Simulation summary

HSE06+BSE gives ordered MgSn0.5Ge0.5O3 (space group R3) a n(589 nm) with excitonic effects of 1.954. HSE06+BSE gives MgSnO2 (space group I4mm) (under biaxial strain of +0.5% in the (100) plane) a n(589 nm) with excitonic effects of 2.344. HSE06+BSE predicts that ordered Ba0.5Sr0.5HfO3 (space group R3) has a n(589 nm) with excitonic effects of 2.029. G0W0+BSE predicts that Y3BiO7 (space group Cmcm) has a n(589 nm) with excitonic effects of 2.079.